DFT results

r2SCAN meta-GGA predicts that wurtzite-derived zinc silicon nitride has a bulk modulus B0 of 214 GPa.

r2SCAN meta-GGA predicts that YbTa2O6 (Pnma) has a bulk modulus B0 of 157 GPa.

r2SCAN+rVV10 predicts that Cs2PtSe16 (P-4b2) has a bulk modulus B0 of 21 GPa.

r2SCAN meta-GGA predicts that GaPS2Zn2 (Cmc2_1, orthorhombic) has a bulk modulus B0 of 78 GPa.